Co₅MoWTi in Amm2, orthorhombic by DFT-PBEsol -> longitudinal speed of sound in a polycrystal 5.782 km/s, transverse speed of sound in a polycrystal 2.694 km/s, elastic Debye temperature 395.5 K
Al5P3As2 in C2 by DFT-r2SCAN -> longitudinal speed of sound in a polycrystal 7.175 km/s, transverse speed of sound in a polycrystal 4.104 km/s, elastic Debye temperature 489.1 K